{"formula": "WC", "sg": "#187", "case": "interstitial cadmium (Cd_i) diffusion", "xc": "r2SCAN", "Bader charge on Cd at the saddle point [e]": 0.01, "magnetic moment of Cd at the transition state [Bohr magnetons]": 0, "defect relaxation volume in the saddle-point configuration [Å³]": 22.6, "shortest Cd–C separation in the transition-state geometry [Å]": 2.07, "shortest Cd–W separation in the transition-state geometry [Å]": 2.33}
{"formula": "single Cd atom on free-standing graphene with a six-atom vacancy (one ring removed) whose 6 edge atoms are each terminated by one F", "case": "at the relaxed adatom position", "xc": "r2SCAN+rVV10", "Bader charge of Cd [e]": 0.04, "Hirshfeld magnetic moment of Cd [Bohr magnetons]": 0.00, "total magnetization [Bohr magnetons]": 0.0, "nearest-neighbour Cd–F distance [Å]": 3.31}
{"formula": "W2C", "sg": "#162", "case": "vacancy-mediated cadmium diffusion, W-site substitutional–vacancy pair, vacancy also on the W site", "xc": "r2SCAN", "net atomic charge of Cd from Bader analysis, lowest-energy state [e]": 0.51, "magnetic moment of Cd in the lowest-energy state [Bohr magnetons]": 0, "ground-state relaxation volume [Å³]": -1.0, "shortest Cd-C distance in the lowest-energy state [Å]": 2.35, "shortest Cd-W distance in the lowest-energy state [Å]": 2.73}
{"formula": "W2N", "sg": "#141", "case": "interstitial cadmium (Cd_i) diffusion", "xc": "r2SCAN", "net atomic charge of Cd from Bader analysis, lowest-energy state [e]": -0.31, "magnetic moment of Cd in the lowest-energy state [Bohr magnetons]": 0, "ground-state relaxation volume [Å³]": 25.6, "shortest Cd-W distance in the lowest-energy state [Å]": 2.42, "shortest Cd-N distance in the lowest-energy state [Å]": 2.71}
{"formula": "Au", "sg": "Fm-3m", "case": "Cd on Au's site", "xc": "r2SCAN", "Bader charge on Cd [e]": 0.72, "local magnetic moment on Cd [Bohr magnetons]": 0, "shortest Cd-Au interatomic distance [Å]": 2.92}